DFT results

r²SCAN predicts that AuIn (Fm-3m) (remark: doubtful) has a mean Fermi speed of 13.68 10⁵ m/s.
revPBE predicts that the Cu-Ti compound CuTi (Pm$\bar{3}$m, No. 221) (on the lattice of CuZr) has a mean Fermi speed of 2.937 10⁵ m/s and a largest on-site spin moment of 0.585 Bohr magnetons.
r²SCAN predicts that simple cubic arsenic has a mean Fermi speed of 17.28 10⁵ m/s.
LDA (VWN) predicts that CuNi (P-6m2) (at 2.5 GPa) has a mean Fermi speed of 3.337 10⁵ m/s.
PW91 gives V$_{2}$CSi (R$\bar{3}$m, No. 166) (+0.75% biaxial strain in the (0001) plane) a mean Fermi speed of 2.855 10⁵ m/s.
PBEsol predicts that InGaNSb (Pmm2, No. 25) has a mean Fermi speed of 7.237 10⁵ m/s.
LDA predicts that the Mo-Co-Al compound Mo$_{2}$CoAl (F$\bar{4}$3m, No. 216) (on the lattice of Cr2CoAl) has a mean Fermi speed of 3.090 10⁵ m/s and a largest on-site spin moment of 0.000 Bohr magnetons.
PBEsol gives ZrN (P63/mmc) (-1.5% biaxial strain in the (0001) plane) (remark: doubtful) a mean Fermi speed of 4.841 10⁵ m/s.